r2SCAN+rVV10 run on orthorhombic KGa2Cl7 (Pna21, #33) finished: mean on site force constant (K) = 20 N/m, mean on site force constant (Ga) = 240 N/m, mean on site force constant (Cl) = 94 N/m
r²SCAN run on hexagonal Tb2OSeF2 (P63/m, #176) finished: mean on site force constant (Tb) = 201 N/m, mean on site force constant (O) = 183 N/m, mean on site force constant (Se) = 111 N/m, mean on site force constant (F) = 103 N/m
r²SCAN run on Ag2TiTeO6 (R3) finished: mean on site force constant (Ag) = 47 N/m, mean on site force constant (Ti) = 346 N/m, mean on site force constant (Te) = 679 N/m, mean on site force constant (O) = 209 N/m
r2SCAN+rVV10 run on monoclinic C7H6N2S (P21/m, #11) finished: mean on site force constant (C) = 787 N/m, mean on site force constant (H) = 233 N/m, mean on site force constant (N) = 821 N/m, mean on site force constant (S) = 204 N/m
r2SCAN+rVV10 run on orthorhombic Ag3SbSe4 (Pmn21, #31) finished: mean on site force constant (Ag) = 49 N/m, mean on site force constant (Sb) = 212 N/m, mean on site force constant (Se) = 104 N/m
r2SCAN+U run on orthorhombic perovskite LaCrO3 finished: mean on site force constant (La) = 179 N/m, mean on site force constant (Cr) = 370 N/m, mean on site force constant (O) = 186 N/m
r2SCAN+rVV10 run on tetragonal RbInTe2 (I4/mcm, #140) finished: mean on site force constant (Rb) = 29 N/m, mean on site force constant (In) = 110 N/m, mean on site force constant (Te) = 79 N/m
r²SCAN run on Sr2GdBiO6 (P21/c) finished: mean on site force constant (Sr) = 103 N/m, mean on site force constant (Gd) = 236 N/m, mean on site force constant (Bi) = 475 N/m, mean on site force constant (O) = 146 N/m
r²SCAN run on trigonal ordered Ge0.5Si0.5 (P-3m1, #164) finished: mean on site force constant (Ge) = 203 N/m, mean on site force constant (Si) = 202 N/m
r²SCAN run on InGa7N8 (Cm) finished: mean on site force constant (In) = 314 N/m, mean on site force constant (Ga) = 288 N/m, mean on site force constant (N) = 295 N/m
r2SCAN+U run on monoclinic CaLaCrTiO6 (Pc, #7) finished: mean on site force constant (Ca) = 104 N/m, mean on site force constant (La) = 189 N/m, mean on site force constant (Cr) = 362 N/m, mean on site force constant (Ti) = 343 N/m, mean on site force constant (O) = 188 N/m
r2SCAN+rVV10 run on Rb2YBiSe4 (P2/m) finished: mean on site force constant (Rb) = 35 N/m, mean on site force constant (Y) = 108 N/m, mean on site force constant (Bi) = 87 N/m, mean on site force constant (Se) = 78 N/m
r²SCAN run on triclinic NaCuZr2F11 (P-1, #2) finished: mean on site force constant (Na) = 60 N/m, mean on site force constant (Cu) = 227 N/m, mean on site force constant (Zr) = 470 N/m, mean on site force constant (F) = 128 N/m
r2SCAN+rVV10 run on monoclinic BaP2 (P21/c, #14) finished: mean on site force constant (Ba) = 63 N/m, mean on site force constant (P) = 132 N/m
r²SCAN run on La(SeO3)F (P21/m) finished: mean on site force constant (La) = 201 N/m, mean on site force constant (Se) = 559 N/m, mean on site force constant (O) = 216 N/m, mean on site force constant (F) = 64 N/m
r²SCAN run on monoclinic ZnMnAl4Se8 (C2, #5) finished: mean on site force constant (Zn) = 89 N/m, mean on site force constant (Mn) = 105 N/m, mean on site force constant (Al) = 172 N/m, mean on site force constant (Se) = 134 N/m
r²SCAN run on monoclinic Zn2Ge3O8 (C2/m, #12) finished: mean on site force constant (Zn) = 151 N/m, mean on site force constant (Ge) = 448 N/m, mean on site force constant (O) = 262 N/m
r²SCAN run on PrEr3S6 (P21/m) finished: mean on site force constant (Pr) = 121 N/m, mean on site force constant (Er) = 138 N/m, mean on site force constant (S) = 112 N/m
r²SCAN run on tetragonal YScO2S (P4mm, #99) finished: mean on site force constant (Y) = 190 N/m, mean on site force constant (Sc) = 278 N/m, mean on site force constant (O) = 205 N/m, mean on site force constant (S) = 95 N/m
r2SCAN+U run on CrTiAsO6 (P-31c) finished: mean on site force constant (Cr) = 268 N/m, mean on site force constant (Ti) = 365 N/m, mean on site force constant (As) = 527 N/m, mean on site force constant (O) = 256 N/m
r²SCAN run on orthorhombic SrGa2B2O7 (Cmcm, #63) finished: mean on site force constant (Sr) = 97 N/m, mean on site force constant (Ga) = 371 N/m, mean on site force constant (B) = 650 N/m, mean on site force constant (O) = 344 N/m
r2SCAN+rVV10 run on RbNdTe4 (P4/nbm) finished: mean on site force constant (Rb) = 27 N/m, mean on site force constant (Nd) = 104 N/m, mean on site force constant (Te) = 81 N/m
r2SCAN+rVV10 run on BaZnGeSe4 (Ama2) finished: mean on site force constant (Ba) = 63 N/m, mean on site force constant (Zn) = 95 N/m, mean on site force constant (Ge) = 222 N/m, mean on site force constant (Se) = 112 N/m
r²SCAN run on T2-phase Ta5GeB2 finished: mean on site force constant (Ta) = 304 N/m, mean on site force constant (Ge) = 242 N/m, mean on site force constant (B) = 173 N/m
r2SCAN+U run on cubic MnSc2O4 (Fd-3m, #227) finished: mean on site force constant (Mn) = 136 N/m, mean on site force constant (Sc) = 269 N/m, mean on site force constant (O) = 183 N/m
r²SCAN run on orthorhombic Sr2CuRhO5 (Cmc21, #36) finished: mean on site force constant (Sr) = 122 N/m, mean on site force constant (Cu) = 221 N/m, mean on site force constant (Rh) = 419 N/m, mean on site force constant (O) = 163 N/m
r²SCAN run on trigonal Ca4Ta2O9 (P-3c1, #165) finished: mean on site force constant (Ca) = 149 N/m, mean on site force constant (Ta) = 557 N/m, mean on site force constant (O) = 204 N/m
r²SCAN run on D0a MoNi3 finished: mean on site force constant (Mo) = 217 N/m, mean on site force constant (Ni) = 159 N/m
r2SCAN+U run on K2NiF4-type Sr2MnO4 finished: mean on site force constant (Sr) = 135 N/m, mean on site force constant (Mn) = 399 N/m, mean on site force constant (O) = 169 N/m
r2SCAN+U run on rhombohedral Ni2ScTaO6 (R3, #146) finished: mean on site force constant (Ni) = 185 N/m, mean on site force constant (Sc) = 246 N/m, mean on site force constant (Ta) = 479 N/m, mean on site force constant (O) = 214 N/m
r2SCAN+rVV10 run on K2NiVS4 (Fddd) finished: mean on site force constant (K) = 25 N/m, mean on site force constant (Ni) = 142 N/m, mean on site force constant (V) = 356 N/m, mean on site force constant (S) = 137 N/m
r²SCAN run on KAuO2 (Pmmm) finished: mean on site force constant (K) = 47 N/m, mean on site force constant (Au) = 466 N/m, mean on site force constant (O) = 204 N/m